Relaxed structures from a DFT study of Rh at the Σ13 (510)[001] symmetric tilt grain boundary in bcc Mo

They can include metastable forms and reference structures, such as a clean host or a free molecule. Learned potentials proposed many of the starting structures, and made any amorphous part.

A slab (Mo125Rh), relaxed in r2SCAN with the first 18 atoms held:
126
Lattice="4.7262 8.0329 0 -4.7262 8.0329 0 0 0 38.15" pbc="T T F"
Mo -0.001 0.581 16.855
Mo -1.576 8.614 16.855
Mo 1.574 8.614 16.855
Mo -0.001 3.778 17.191
Mo -1.576 11.811 17.191
Mo 1.574 11.811 17.191
Mo -3.152 6.834 18.464
Mo -0.001 6.834 18.464
Mo 3.15 6.834 18.464
Mo -3.152 9.975 18.459
Mo -0.001 9.975 18.459
Mo 3.15 9.975 18.459
Mo -0.001 3.777 19.731
Mo -1.576 11.81 19.731
Mo 1.574 11.81 19.731
Mo -0.001 0.579 20.065
Mo -1.576 8.612 20.065
Mo 1.574 8.612 20.065
Mo -1.531 4.204 6.513
Mo -0.047 12.237 6.513
Rh 1.574 4.238 6.6
Mo 1.574 7.312 7.089
Mo -1.588 7.405 7.115
Mo 0.011 15.438 7.115
Mo 1.574 10.55 7.53
Mo -0.063 2.453 7.573
Mo -1.515 10.485 7.573
Mo -3.152 5.546 8.099
Mo -0.032 5.622 8.117
Mo 3.181 5.623 8.117
Mo -3.152 8.636 8.743
Mo 0.014 8.627 8.747
Mo 3.135 8.627 8.747
Mo -1.576 3.685 9.405
Mo 1.574 3.688 9.355
Mo -0.002 11.718 9.405
Mo -1.583 6.803 10.059
Mo 1.574 6.79 10.054
Mo 0.006 14.836 10.059
Mo 0.002 1.845 10.62
Mo -1.579 9.878 10.62
Mo 1.574 9.873 10.625
Mo 0.004 4.943 11.213
Mo -1.582 12.976 11.213
Mo 1.574 12.982 11.226
Mo -3.152 8.03 11.881
Mo 0 8.021 11.874
Mo 3.149 8.021 11.874
Mo 1.574 3.092 12.45
Mo -1.577 3.086 12.463
Mo 0 11.119 12.463
Mo -1.577 6.178 13.14
Mo 1.574 6.18 13.143
Mo -0.001 14.211 13.14
Mo 0 1.226 13.721
Mo -1.577 9.259 13.721
Mo 1.574 9.26 13.723
Mo -0.001 4.348 14.277
Mo -1.577 12.381 14.277
Mo 1.574 12.381 14.281
Mo -3.152 7.41 15.012
Mo -0.002 7.41 15.006
Mo 3.15 7.41 15.006
Mo -3.152 10.496 15.475
Mo -0.002 10.495 15.478
Mo 3.151 10.495 15.478
Mo -1.576 5.631 16.266
Mo 1.575 5.631 16.272
Mo -0.001 13.664 16.266
Mo -1.576 5.63 20.657
Mo 1.574 5.63 20.657
Mo -0.001 13.663 20.657
Mo -3.152 10.498 21.437
Mo -0.001 10.499 21.437
Mo 3.15 10.499 21.437
Mo -3.152 7.411 21.909
Mo -0.001 7.411 21.909
Mo 3.15 7.411 21.909
Mo -0.001 4.349 22.64
Mo -1.577 12.382 22.64
Mo 1.574 12.382 22.64
Mo -0.001 1.227 23.199
Mo -1.577 9.26 23.199
Mo 1.574 9.26 23.199
Mo -1.577 6.185 23.797
Mo 1.574 6.185 23.797
Mo -0.001 14.218 23.797
Mo -1.577 3.098 24.465
Mo 1.574 3.098 24.465
Mo -0.001 11.131 24.465
Mo -3.152 8.03 25.034
Mo -0.001 8.03 25.034
Mo 3.149 8.03 25.034
Mo -0.002 4.949 25.68
Mo -1.577 12.981 25.68
Mo 1.574 12.981 25.68
Mo -0.001 1.856 26.3
Mo -1.577 9.889 26.3
Mo 1.574 9.889 26.3
Mo -1.577 6.799 26.915
Mo 1.574 6.799 26.915
Mo -0.002 14.832 26.915
Mo -1.577 3.702 27.545
Mo 1.574 3.702 27.545
Mo -0.002 11.735 27.545
Mo -3.152 8.652 28.105
Mo -0.002 8.652 28.105
Mo 3.149 8.652 28.105
Mo -3.153 5.547 28.745
Mo -0.002 5.547 28.745
Mo 3.149 5.547 28.745
Mo -0.002 2.457 29.432
Mo -1.577 10.49 29.432
Mo 1.574 10.49 29.432
Mo -1.577 7.434 30.032
Mo 1.574 7.434 30.032
Mo -0.002 15.467 30.032
Mo -1.577 4.39 30.625
Mo 1.574 4.39 30.625
Mo -0.002 12.423 30.626
Mo -3.152 9.248 31.053
Mo -0.002 9.247 31.053
Mo 3.149 9.25 31.052
Mo -3.152 6.085 31.649
Mo -0.002 6.085 31.649
Mo 3.149 6.085 31.649

A slab (Mo125Rh), relaxed in r2SCAN with the first 18 atoms held:
126
Lattice="4.7262 8.0329 0 -4.7262 8.0329 0 0 0 38.15" pbc="T T F"
Mo -0.001 0.581 16.855
Mo -1.576 8.614 16.855
Mo 1.574 8.614 16.855
Mo -0.001 3.778 17.191
Mo -1.576 11.811 17.191
Mo 1.574 11.811 17.191
Mo -3.152 6.834 18.464
Mo -0.001 6.834 18.464
Mo 3.15 6.834 18.464
Mo -3.152 9.975 18.459
Mo -0.001 9.975 18.459
Mo 3.15 9.975 18.459
Mo -0.001 3.777 19.731
Mo -1.576 11.81 19.731
Mo 1.574 11.81 19.731
Mo -0.001 0.579 20.065
Mo -1.576 8.612 20.065
Mo 1.574 8.612 20.065
Mo -1.577 4.217 6.505
Mo 1.573 4.218 6.505
Mo -0.002 12.251 6.505
Mo -1.576 7.395 7.108
Mo 1.574 7.393 7.108
Mo -0.003 15.428 7.108
Mo -0.002 2.526 7.527
Mo -1.577 10.559 7.527
Mo 1.574 10.559 7.527
Mo -3.152 5.577 8.118
Mo -0.002 5.577 8.118
Mo 3.149 5.577 8.119
Mo -3.152 8.632 8.733
Mo -0.002 8.632 8.733
Mo 3.149 8.632 8.733
Mo -1.577 3.689 9.407
Mo 1.574 3.689 9.407
Mo -0.001 11.722 9.407
Mo -1.577 6.793 10.054
Mo 1.574 6.793 10.054
Mo -0.001 14.826 10.054
Mo -0.001 1.839 10.616
Mo -1.577 9.872 10.616
Mo 1.574 9.872 10.616
Mo -0.001 4.946 11.226
Mo -1.577 12.979 11.226
Mo 1.574 12.979 11.225
Mo -3.152 8.028 11.87
Mo -0.001 8.027 11.87
Mo 3.149 8.027 11.87
Mo -1.577 3.087 12.464
Mo 1.574 3.087 12.464
Mo -0.001 11.12 12.464
Mo -1.577 6.179 13.14
Mo 1.574 6.179 13.14
Mo -0.001 14.212 13.14
Mo -0.001 1.227 13.719
Mo -1.577 9.26 13.719
Mo 1.574 9.26 13.719
Mo -0.001 4.349 14.279
Mo -1.577 12.382 14.279
Mo 1.574 12.382 14.279
Mo -3.152 7.411 15.007
Mo -0.001 7.411 15.007
Mo 3.149 7.412 15.007
Mo -3.152 10.495 15.479
Mo -0.001 10.495 15.478
Mo 3.15 10.495 15.478
Mo -1.577 5.631 16.269
Mo 1.574 5.632 16.269
Mo -0.001 13.664 16.268
Mo -1.576 5.631 20.655
Mo 1.574 5.63 20.655
Mo -0.001 13.664 20.655
Mo -3.152 10.497 21.435
Mo -0.002 10.497 21.438
Mo 3.15 10.497 21.437
Mo -3.152 7.41 21.914
Mo -0.001 7.411 21.909
Mo 3.15 7.411 21.909
Mo -0.001 4.349 22.641
Mo -1.577 12.382 22.641
Mo 1.574 12.38 22.637
Mo -0.001 1.226 23.198
Mo -1.577 9.259 23.199
Mo 1.574 9.259 23.196
Mo -1.578 6.184 23.795
Mo 1.574 6.185 23.794
Mo 0 14.217 23.795
Mo -1.576 3.095 24.462
Mo 1.574 3.096 24.459
Mo -0.001 11.128 24.462
Mo -0.001 8.027 25.034
Mo 3.149 8.027 25.034
Mo -3.152 8.034 25.053
Mo 0.001 4.944 25.681
Mo -1.578 12.977 25.681
Mo 1.574 12.983 25.671
Mo 0.001 1.85 26.303
Mo -1.579 9.883 26.303
Mo 1.574 9.887 26.295
Mo -1.578 6.803 26.917
Mo 1.574 6.799 26.918
Mo 0 14.836 26.917
Mo -1.589 3.708 27.532
Mo 1.574 3.696 27.545
Mo 0.011 11.741 27.532
Mo 0.001 8.649 28.114
Mo 3.147 8.649 28.114
Mo -3.152 8.655 28.15
Mo -3.152 5.541 28.74
Mo 0.013 5.529 28.736
Mo 3.135 5.529 28.736
Mo -0.05 2.48 29.403
Mo -1.528 10.513 29.403
Mo 1.574 10.467 29.449
Mo -1.54 7.402 30.032
Mo 1.574 7.42 30.046
Mo -0.038 15.435 30.032
Mo 1.574 4.311 30.625
Mo -1.586 4.378 30.607
Mo 0.008 12.411 30.607
Rh -3.152 9.233 31.014
Mo -0.093 9.277 31.056
Mo 3.241 9.278 31.056
Mo 0.01 6.072 31.619
Mo 3.139 6.072 31.619
Mo -3.152 6.187 31.616
